LAK on r2SCAN geometries predicts that AlSb (F-43m) at a substitutional C doping level of 2.7×10²⁰ cm⁻³ (Al-site dopant fraction x = 1.56%) (periodic array of neutral dopants, at the undoped r2SCAN+rVV10 lattice, no spin-orbit coupling) (remark: not checked against measurements) has a total magnetic moment per dopant of 0.90 μ_B, an atom-resolved magnetic moment M(C) of 0.09 μ_B and a magnetic moment on the ligands of C of 0.30 μ_B.

TASK on r2SCAN geometries gives InGaZnO4 (R3m) with Mn on 11.1% of the Ga sites (1.4×10²¹ cm⁻³) (crystal with Ga and Zn in separate layers, periodic array of neutral dopants, at the undoped r2SCAN lattice, no spin-orbit coupling) (remark: not checked against measurements) a total magnetic moment per dopant of 4 μ_B, an atom-resolved magnetic moment M(Mn) of 3.84 μ_B and a magnetic moment on the ligands of Mn of -0.08 μ_B.

LAK on r2SCAN geometries predicts that W-substituted anatase TiO₂ (I41/amd) ([W] = 9.1×10²⁰ cm⁻³, 3.12% of Ti sites) (periodic array of neutral dopants, at the undoped r2SCAN lattice, no spin-orbit coupling) (remark: not checked against measurements) has a total magnetic moment per dopant of 0.45 μ_B, an atom-resolved magnetic moment M(W) of 0.20 μ_B and a magnetic moment on the ligands of W of -0.03 μ_B.